Calculated properties

According to r²SCAN, a Zn atom (bonded to 4 O; 3.42 Å from the defect) at interstitial H (charge +1; as a hydroxyl; nearest metals Zn at 2.3 Å, In at 2.6 Å, Ga at 2.6 Å, Zn at 2.7 Å and In at 3.0 Å) in amorphous InGaZnO4 (cooled at 270 K/ps) (remark: such values missed their lab check; a learned potential made the glass) has a ⁶⁷Zn C_Q of -22.4 MHz and an asymmetry parameter η of the electric field gradient tensor of 0.65.